Calculated properties

Task: estimate the DFT-LDA result for Sr4Al2PN [Amm2] (remark: doubtful: it includes the strain energy of another functional's geometry).
Answer: ΔHf -0.58 eV per atom

Q: What does SevenNet-0+D3(BJ) (machine-learned potential) give for ferroelectric LiNbO3 [R3c] (at 3 GPa)?
A: The minimum optical phonon frequency ω_min at the Γ point (imaginary modes negative) is 138.7 cm^-1.

Task: estimate the PW91 result for rutile palladium dioxide (at 2 GPa).
Answer: V/N 11.0 Å^3/atom

Q: What does DFT (PBEsol) give for La2MoFePb2 [P-4m2, #115]?
A: The net magnetic moment μ is 0.29 μ_B/atom.

Task: estimate the MACE-MPA-0 (machine-learned potential) result for Mn4GaAlB4 [Cmmm, #65] (-1% biaxial strain in the (010) plane).
Answer: E_strain 2.189 meV atom⁻¹ and average in-plane stress (σxx + σyy)/2 (tensile > 0) -3.894 GPa

Task: estimate the DFT (PBE) result for BaSrBi [I4/mmm] (+2% biaxial strain in the (001) plane, other dimensions held).
Answer: calculated band-gap energy 0.00 eV

Q: What does DFT (PBE) give for δ-molybdenum mononitride [P6_3mc, #186] (+2.25% uniaxial strain along [0001])?
A: The density of states within about 0.4 eV of the Fermi energy is 0.436 states/eV per atom and the stress along the uniaxial loading direction (positive for tension) is 13.16 GPa.

Task: estimate the DFT (PBEsol) result for CaCu5-type YNi5 (+3% biaxial strain in the (0001) plane).
Answer: a-axis lattice constant 4.953 Å, lattice parameter c 3.818 Å, calculated density 7.827 g/cc, avg. NN distance rNN 2.464 Å, shortest Y–neighbor distance in the first coordination shell 2.860 Å and longest Y–neighbour distance in the first coordination sphere 3.127 Å
In the lab, unstrained YNi5 (CaCu5 type, P6/mmm) shows a = 4.879 Å (powder, 293 K, X-ray diffraction). In the lab, unstrained YNi5 (CaCu5 type, P6/mmm) shows a density of 7.76 g/cm³ (X-ray density from lattice constants).

Q: What does DFT (PBE) give for alpha-manganese sulfide (+2.4% biaxial strain in the (001) plane, other dimensions held) (remark: not the ground state)?
A: The net magnetic moment μ is 2.33 μ_B/atom.

Task: estimate the GLLB-SC result for As2STe2 [R3m, #160] (on the lattice of Sb2STe2).
Answer: average electron effective mass 0.15 m₀

Task: estimate the DFT-LDA result for ScTaCl8 [P2, #3].
Answer: average electron effective mass 2.38 m₀

Task: estimate the DFT (PBEsol) result for a two-dimensional structure of Ga2Te2S.
Answer: work function Φ 5.08 eV

Q: What does PBE+U give for Ni3Zn3CrO8 [C2/m]?
A: The ΔHf is -1.53 eV per atom.

Q: What does BLYP give for Ir2PtNiSi4 [Pm] (-0.8% biaxial strain in the (100) plane)?
A: The density of states within about 0.2 eV of the Fermi energy is 0.237 states/eV per atom.

Task: estimate the DFT (PBEsol) result for MnNiAsBr [P3m1, #156] (at 12 GPa).
Answer: a-axis lattice constant 3.384 Å, lattice parameter c 5.931 Å, calculated density 7.578 g/cc, avg. NN distance rNN 2.387 Å, shortest Ni–neighbor distance in the first coordination shell 2.299 Å and longest Ni–neighbour distance in the first coordination sphere 2.583 Å

Task: estimate the DFT (PBEsol) result for ScAlIn2O6 [R3, #146] (-3% uniaxial strain along [0001]).
Answer: average electron effective mass 0.32 m₀